{"compound": "AuSeO3", "space_group": "P-1", "method": "r²SCAN+rVV10", "vibrational free energy at 50 K [meV per atom]": 64, "vibrational free energy at 100 K [meV per atom]": 61, "vibrational free energy at 200 K [meV per atom]": 47, "vibrational free energy at 298 K [meV per atom]": 25, "vibrational free energy at 600 K [meV per atom]": -77, "vibrational free energy at 1000 K [meV per atom]": -268}
{"compound": "tricopper silicide (Cu₃Si)", "space_group": "Pmmn", "method": "DFT (r2SCAN)", "vibrational free energy at 50 K [meV per atom]": 34, "vibrational free energy at 100 K [meV per atom]": 31, "vibrational free energy at 200 K [meV per atom]": 15, "vibrational free energy at 298 K [meV per atom]": -12, "vibrational free energy at 600 K [meV per atom]": -137, "vibrational free energy at 1000 K [meV per atom]": -362}